First-principles data

## dissociation step MoO(NH)(OH)(ad) → MoO(OH)(ad) + NH(ad) on β-Mo2N(001) with mixed Mo/N termination
r2SCAN+rVV10//rev-vdW-DF2 results
remark: this method puts whole depositions too far uphill
surface reaction energy ΔE, each adsorbate in its own cell: -0.42 eV

## clean (0001) surface of ruthenium, reaction TiCl4 → TiCl3* + Cl* at a full inhibitor layer of acetylacetone (enol) (bound by Hacac → C5H7O2* + ½ H2; 2.5 per nm²), less one molecule per cell,, cell footprint 1.57 nm²
rev-vdW-DF2//r2SCAN+rVV10 results
remark: not checked against measurements; other bonds change too
adsorbed-product state energy with respect to the isolated reactants: -1.81 eV

## dissociation of adsorbed AlH2I into adsorbed AlH2 and I on Cu(111)
optB88-vdW//rev-vdW-DF2 results
remark: this method puts whole depositions too far uphill
surface reaction energy ΔE, each adsorbate in its own cell: 0.06 eV

## dissociation of adsorbed CH2C(O)CHC(CH2)O into adsorbed CH2C(O)CHC(CH)O and H on Co(0001)
RPBE//rev-vdW-DF2 results
remark: not checked against measurements
surface reaction energy ΔE, each adsorbate in its own cell: 0.32 eV

## CNH* dissociation into NH* and C* on W(110)
rev-vdW-DF2 results
remark: not checked against measurements
surface reaction energy ΔE, each adsorbate in its own cell: -1.24 eV

## clean Si(001)-2×1, reaction PH3(g) → PH2* + H* (dissociative adsorption) at neighbouring atoms of two dimers in one row (bare Ge and bare Ge), 2.36 nm² cell
rev-vdW-DF2//r2SCAN+rVV10 results
remark: not checked against measurements; the path was followed in a higher electronic state
reaction energy ΔE, separated reactants → product: -1.02 eV

## amorphous HfO2 with 6.7 OH/nm², reaction O-H* + hexyne → O-(hexyne·H)* (hexyne = 3-hexyne), cell footprint 1.19 nm²
optB88-vdW//r2SCAN+rVV10 results
remark: not checked against measurements; one patch of a glass that a learned potential made
adsorbed-product state energy with respect to the isolated reactants: -1.92 eV

## MoOCl3(a) + Si(CH3)3(a) → MoOCl2(a) + SiCl(CH3)3(a) on a Mo(110) surface
RPBE//rev-vdW-DF2 results
remark: this method puts whole depositions too far uphill
surface reaction energy ΔE, each adsorbate in its own cell: 0.47 eV

## CH3NCCH* → CH2NCCH* + H* on Al/Co-terminated CoAl(110)
rev-vdW-DF2 results
remark: not checked against measurements
surface reaction energy ΔE, each adsorbate in its own cell: -0.17 eV

## β-ZrF4 (100) surface, ligand transfer F* + AlCl(CH3)2 → CH3* + AlFCl(CH3), which hands CH3 to a top Zr atom (originally bonded to 6 F; already with 2 CH3 in place of as many F), simulation cell with a 1.54 nm² cross-section parallel to the surface
rev-vdW-DF2//r2SCAN+rVV10 results
remark: not checked against measurements; the ligand ends on another atom
ΔE_rxn (separated reactants → separated products): 1.20 eV
desorption energy (E_des) of the gas-phase product: 0.57 eV

## Al(CH2CHCH2)I2* → Al(CH2CHCH2)I* + I* on Al/Rh-terminated RhAl(110)
RPBE//rev-vdW-DF2 results
remark: this method puts whole depositions too far uphill
surface reaction energy ΔE, each adsorbate in its own cell: -0.03 eV

## surface reaction TaBr5* + H* → TaBr4* + HBr* on the Si-terminated TaSi2(10-12) surface
RPBE//rev-vdW-DF2 results
remark: this method puts whole depositions too far uphill
surface reaction energy ΔE, each adsorbate in its own cell: 0.42 eV

## reaction TiCpCl2* → TiCpCl* + Cl* on N/Ti-terminated TiN(100)
optB88-vdW//rev-vdW-DF2 results
remark: this method puts whole depositions too far uphill
surface reaction energy ΔE, each adsorbate in its own cell: 0.56 eV

## reaction chain-C6* → CCCCC* + C* on Si-terminated IrSi(011) (axes b < a < c), chain-C6: a chain of bare carbon atoms
rev-vdW-DF2 results
remark: not checked against measurements
surface reaction energy ΔE, each adsorbate in its own cell: 1.15 eV

## reaction SiCH3* → CH3* + Si* on Si-terminated MnP-type RhSi(011) (axes b < a < c)
r2SCAN+rVV10//rev-vdW-DF2 results
remark: not checked against measurements
surface reaction energy ΔE, each adsorbate in its own cell: -0.19 eV

## detachment of the CCHCHCHCH ring from Rh(cyclo[CCHCHCHCH])(CO)2* on Rh(211), with the ring and Rh(CO)2 both remaining adsorbed
optB88-vdW//rev-vdW-DF2 results
remark: this method puts whole depositions too far uphill
surface reaction energy ΔE, each adsorbate in its own cell: -0.09 eV

## dissociation of adsorbed CH2CH2OH into adsorbed CH2CHOH and H on Pt(111)
RPBE//rev-vdW-DF2 results
remark: not checked against measurements
surface reaction energy ΔE, each adsorbate in its own cell: -0.28 eV

## dissociation of adsorbed IrCl(CO)2 into adsorbed Ir(CO)2 and Cl on Ir(111)
RPBE//rev-vdW-DF2 results
remark: this method puts whole depositions too far uphill
surface reaction energy ΔE, each adsorbate in its own cell: 0.03 eV

## reaction Al(Me-amd)* → Al* + Me-amd* on Al-terminated RuAl(100), Me-amd: N,N'-dimethylacetamidinate
RPBE//rev-vdW-DF2 results
remark: this method puts whole depositions too far uphill
surface reaction energy ΔE, each adsorbate in its own cell: -0.63 eV

## reaction Nb(CH3NCH2)(N(CH3)2)4* → Nb(N(CH3)2)4* + CH3NCH2* on Si-terminated NbSi2(10-12)
RPBE//rev-vdW-DF2 results
remark: this method puts whole depositions too far uphill
surface reaction energy ΔE, each adsorbate in its own cell: -1.20 eV

## clean Si(001)-2×1, strained by −1.5% in its plane, reaction As (adatom) + Si (top layer) → As (top layer) + Si (adatom) (an adatom's exchange into the top layer), 2.29 nm² cell
HSE06-D3(BJ)//r2SCAN+rVV10 results
remark: not checked against measurements
reaction energy, E(products) − E(reactants): 0.22 eV
reaction energy to the product, at the best site found: -0.39 eV

## a-SiC:H with 42 at.% H (modeled as Si40C44H60), reaction Si-C + HF → Si-F + H-C of one molecule with one Si-C bond, at one 1.9 Å bond chosen for a low-lying TS, where the attacked Si has 4 C neighbors and the leaving C has 4 Si, at 86°, 121° and 122° to the bond
PBE0-D3(BJ) on r2SCAN+rVV10 geometries results
remark: the same calculation in r2SCAN+rVV10 missed its lab check on reaction energies; the glass is a bond-switching model
overall reaction energy from the free gas molecule and guest-free glass to the product (negative if downhill): 0.28 eV

## N2(a) → 2 N(a), CoSi2(110), Co/Si termination
r2SCAN+rVV10//rev-vdW-DF2 results
remark: not checked against measurements
surface reaction energy ΔE, each adsorbate in its own cell: -0.32 eV

## bare monoclinic ZrO2(-111), etch step (*F)3(*O)2(*OH)ZrF → the surface without it + ZrF4(g) (ZrF4 leaving; once the site has reacted with 4 HF), 1.33 nm² cell
r2SCAN+rVV10 results
remark: not checked against measurements; other bonds change too
ΔE to separated products, best site found: 3.70 eV

## clean Si(001)-2×1, with its top layer of Bi, reaction 2 Bi (top layer) → Bi2(g) + a dimer vacancy (desorption of a group V dimer) at the two atoms of one dimer (bare Bi and bare Bi), 2.36 nm² cell
RPBE//r2SCAN+rVV10 results
remark: not checked against measurements; for the first to leave a perfect terrace; its electronic state is in doubt
energy of reaction to the separated products: 1.85 eV

## the reaction CHCCHCCH* → CHCCHCC* + H* on Al/Ir-terminated IrAl(110)
optB88-vdW//rev-vdW-DF2 results
remark: not checked against measurements
surface reaction energy ΔE, each adsorbate in its own cell: 0.19 eV

## amorphous HfF4, ligand transfer F* + AlCl(CH3)2 → Cl* + AlF(CH3)2, which hands Cl to a top Hf atom (originally bonded to 6 F), 1.39 nm² cell
RPBE//r2SCAN+rVV10 results
remark: not checked against measurements; one site of one small amorphous model
ΔE_rxn (separated reactants → separated products): 0.12 eV
reaction energy with products still adsorbed, relative to the separated reactants: -0.24 eV
desorption energy (E_des) of the gas-phase product: 0.36 eV

## the reaction AlH2(CH3)* → AlH2* + CH3* on Al-terminated Al3Ti(110)
rev-vdW-DF2 results
remark: this method puts whole depositions too far uphill
surface reaction energy ΔE, each adsorbate in its own cell: 0.55 eV

## 2×1 reconstruction of the clean Ge(001) surface, reaction AsH3(g) → AsH2* + H* (dissociative adsorption; AsH2 goes to the Ge atom and H to the Sn atom) at neighbouring atoms of two dimers in one row (bare Ge and bare Sn), cell cross-section 2.56 nm² parallel to the surface
HSE06-D3(BJ)//r2SCAN+rVV10 results
remark: not checked against measurements
reaction energy ΔE, separated reactants → product: -1.20 eV

## breakup of surface-bound CH3NH2 into surface-bound CH3NH and H fragments on (021)-oriented, Si-terminated C49 TiSi2 (crystal axes chosen so that a < c < b)
r2SCAN+rVV10//rev-vdW-DF2 results
remark: not checked against measurements
surface reaction energy ΔE, each adsorbate in its own cell: -1.03 eV

## reaction CH3* → CH2* + H* on Al/Ni-terminated NiAl(110) precovered with 8.5 CH3 per nm², 0.94 nm² of surface per periodic cell
optB88-vdW//rev-vdW-DF2 results
remark: not checked against measurements; the layer rearranges into a higher form than its reference, and a lower one may exist
surface reaction energy ΔE, each adsorbate in its own cell: 0.30 eV

## reaction NH3* + Cl* → NH2* + HCl* on Ni/Si-terminated NiSi(010) (axes b < a < c)
optB88-vdW//rev-vdW-DF2 results
remark: not checked against measurements
surface reaction energy ΔE, each adsorbate in its own cell: 1.21 eV